First-principles data

* NpNiRu (Imma): r²SCAN lead of the lowest order, collinear or not, over parallel spins 1 meV per magnetic atom